Calculated properties

[r2SCAN+D3(BJ)] MgAgAuGeS₄ (space group I4̄, #82) (remark: doubtful: it includes the strain energy of another functional's geometry): mixing energy relative to MgAg₂GeS₄ and MgAu₂GeS₄ in the I4̄ structure = -0.492 meV per atom